DFT results

- CoZnPF (I4/mmm): r2SCAN+rVV10 (remark: the magnetic order is undecided) largest atomic magnetic moment 0.06 μ_B, spontaneous magnetization 0.01 T, modulus of the electron spin polarization P(E_F) 8 %, FM stabilisation energy against the most favourable competing order 0.0 meV per magnetic atom
- PdRh3Fe4 (No. 123): r2SCAN meta-GGA atomic volume 14 A^3/atom
- Sc2Ag3Ge3 (Amm2): r2SCAN meta-GGA atomic volume 18 A^3/atom
- Y2Fe3Ru (R-3m): DFT (PBEsol) elastic shear modulus 49 GPa, Young's modulus 130 GPa
- NiAs-type VTe (P63/mmc): r2SCAN+rVV10 ρ_calc 6.53 g/cm3, cohesive energy (E_coh) 4.33 eV atom⁻¹
- PdFe4Nb5 (No. 12): r2SCAN meta-GGA ρ_calc 8.69 g/cm3, energy above the lowest-energy combination of other phases 46 meV atom⁻¹, cohesive energy (E_coh) 5.54 eV atom⁻¹, total DOS at the Fermi energy 0.80 per eV per atom
- CrBaS3 (No. 19), double counting: following, bands: pbesol, kelvin: 600: PBEsol+DMFT at 600 K magnetic-ion contribution to the states at the poorer edge of that gap 60 %
- ordered In0.8Al0.2N (No. 36): r2SCAN meta-GGA ρ_calc 6.43 g/cm3, energy above the lowest-energy combination of other phases 21 meV atom⁻¹, cohesive energy (E_coh) 4.10 eV atom⁻¹
- InGeSe (R-3m): r2SCAN+rVV10 atomic volume 27 A^3/atom
- SiAsS (No. 10): the learned potential PET-MAD, at its own relaxed structure and not DFT's mean atomic volume of the MLFF-optimized structure 25.69 A^3/atom, formation energy ΔE_f with structures relaxed and evaluated by a machine-learned interatomic potential -0.396 eV atom⁻¹, ML-potential decomposition energy (negative if stable, all structures relaxed with the same potential) 36 meV atom⁻¹
- Os5Mo2Th3 (No. 187): r2SCAN meta-GGA formation energy per atom -0.2 eV atom⁻¹
- AlInSr2O5 (No. 139): r2SCAN meta-GGA atomic volume 15 A^3/atom
- Mn2GeTaSe6 (No. 12): r2SCAN+rVV10 ρ_calc 6.08 g/cm3, energy above the lowest-energy combination of other phases 31 meV atom⁻¹, cohesive energy (E_coh) 4.27 eV atom⁻¹, total DOS at the Fermi energy 0.05 per eV per atom
- Bi3Fe2SbO10 (Pnnm): r2SCAN+U+rVV10 ρ_calc 8.01 g/cm3
- WTiO4 (No. 10): a test of r2SCAN+U's magnetic order (no splitting calculated) (remark: not an altermagnet) HSE06-calculated average altermagnetic (AM) splitting of opposite-spin bands 0.000 eV
- SnAg3LaO5 (No. 3): r2SCAN+rVV10 net magnetization 0.0 μB per atom